Crystal  System  Functional  Remark  Result
diamond cubic Si  platinum-sodium pair (Pt_Si–Na_i), charge +1, atom: Na with 9 Si at 2.50 to 2.79 Å and 1 Pt at 2.68 Å, part of the defect  HSE06 ΔSCF on r2SCAN geometries  such values missed their lab check, which had only other elements; the ground state's spin is unsure; one k-point can split like atoms by about 0.3 eV  Na 1s binding energy minus that of interstitial sodium in charge state +1 -0.33 eV
alpha-OSn  sodium-yttrium pair (Na_Sn–Y_Sn), charge 0, atom: Na with 4 O at 2.30 to 2.35 Å, part of the defect  HSE06 ΔSCF on r2SCAN geometries  such values missed their lab check, which had only other elements  Na 1s XPS chemical shift vs. Na on the Sn site (q = -1) 0.29 eV
cuprite Cu2O  sodium-zinc pair (Na_Cu–Zn_Cu), charge -1, atom: Na with 4 O at 2.16 to 2.48 Å, part of the defect  HSE06 ΔSCF on r2SCAN geometries  such values missed their lab check, which had only other elements  Na 1s XPS chemical shift vs. Na on the Cu site (q = 0) -0.87 eV